compound & symmetry & functional & remark & maximum zone-center phonon frequency (no LO-TO splitting) [cm^-1] \\
\hline
Ni2Zn2Ge & P-3m1 & PBEsol & without LO-TO splitting & 275 \\